First-principles data

1. Zn6S5Se in P3m1, trigonal, neutral Zn-site vacancy (site 2 of 6), 36-atom supercell: DFT-PBEsol (remark: doubtful: the moment doesn't fit the electron count, so bands are partly filled on this k-mesh) net spin magnetic moment per cell 0.529 μ_B, maximum atom-resolved spin moment 0.054 μ_B
2. ordered GaSe0.25S0.75 in P3m1, trigonal, neutral Ga on the Se site, 32-atom supercell: PBEsol+D3(BJ) (remark: doubtful: the moment doesn't fit the electron count, so bands are partly filled on this k-mesh) net spin magnetic moment per cell 0.555 μ_B, maximum atom-resolved spin moment 0.052 μ_B
3. SnSSe in P3m1, trigonal, P incorporated on the S sublattice (site 3 of 3), 1 out of 12: DFT (LDA) (remark: doubtful: the moment doesn't fit the electron count, so bands are partly filled on this k-mesh) net spin magnetic moment per cell 0.845 μ_B, maximum atom-resolved spin moment 0.129 μ_B
4. BiSbBr6 in R3, Si substituting for Bi, 1 in 4: PBE+D3(BJ) (remark: doubtful) net spin magnetic moment per cell 0.997 μ_B